Computed values

Zn6S3SeTe2 [No. 8] by LDA (remark: doubtful: it includes the strain energy of another functional's geometry) -> formation energy from the elements -0.56 eV/atom